Simulation summary

Calculations on As1 S1 Y1 (Pnma, No. 62) with WC (remark: doubtful: it includes the strain energy of another functional's geometry) yield a formation energy of -1.68 eV per atom.

Calculations on Ag3 Al4 Cu1 (Pmmm, No. 47) with HSE06 hybrid DFT (remark: doubtful: it includes the strain energy of another functional's geometry) yield a formation energy of -0.01 eV per atom.

Calculations on Ni2Ag2Cu3Al3 (Cm) with DFT (PBEsol) yield a formation energy of -0.12 eV per atom.

With r2SCAN meta-GGA, we obtain for B3 N2 Zr6 (C2/m, No. 12) a formation energy of -1.09 eV per atom.